Computed values

At the r2SCAN+U level, Na2Mg5Si4O14 (space group P-1) shows a calculated least direct gap of 4.85 eV. According to HSE, tetragonal AgCuHgSiSe4 (space group I-4, no. 82) has a calculated least direct gap of 0.86 eV.